Computed values

Task: estimate the HSE06 result for a Ca atom occupying a Ga lattice site next to a Ga vacancy (CaGa–VGa) in monoclinic Ga$_2$O$_3$ (Ga sites: CN = 4 to O, d$_{avg}$ = 1.84 Å, and CN = 6 to O, d$_{avg}$ = 2.00 Å, M = 0 μB (q = -2), 1 μB (q = -3), metastable at q = -2) (remark: one charge is never the lowest (negative U); may be a broken-symmetry spin state; the pair isn't bound at some charges; an unsure charge correction; the host also self-traps holes; such energies were too low in their lab check).
Answer: vertical emission energy if radiative (hole capture at charge -3) 0.60 eV and vertical photoionization energy (hole release from charge -2) 3.02 eV

Task: estimate the HISS result for a N atom occupying an O lattice site next to a N atom occupying an O lattice site (NO–NO) in monoclinic HfO$_2$ (3-fold Hf-coordinated O site (mean distance 2.08 Å) and 3-fold Hf-coordinated O site (mean distance 2.08 Å), total magnetic moment 1 μB for q = +1 and 0 μB for q = 0) (remark: it has rearranged away from the named sites; one charge is never the lowest (negative U); the host also self-traps holes; such values missed their lab check).
Answer: vertical emission energy if radiative (hole capture at charge 0) 1.98 eV and vertical photoionization energy (hole release from charge +1) 4.87 eV

Task: estimate the HISS result for Mn on Mg's site in MgO (Fm-3m) (net spin 4 μB at charge +1 and 5 μB at charge 0) (remark: such values missed their lab check).
Answer: vertical emission energy if radiative (electron capture at charge +1) 2.81 eV, vertical photoionization energy (electron release from charge 0) 6.53 eV, vertical emission energy if radiative (hole capture at charge 0) 1.28 eV and vertical photoionization energy (hole release from charge +1) 5.00 eV

Task: estimate the HSE06 result for a Mg atom occupying a Zn lattice site next to a Zn vacancy (MgZn–VZn) in InGaZnO$_4$ (P2/m, #10) (ordered cation arrangement, net magnetization 1 μB (q = -1), 0 μB (q = -2)) (remark: one charge is never the lowest (negative U); such energies were too low in their lab check).
Answer: vertical emission energy if radiative (electron capture at charge -1) 0.47 eV, vertical photoionization energy (electron release from charge -2) 2.70 eV, vertical emission energy if radiative (hole capture at charge -2) 0.32 eV and vertical photoionization energy (hole release from charge -1) 2.55 eV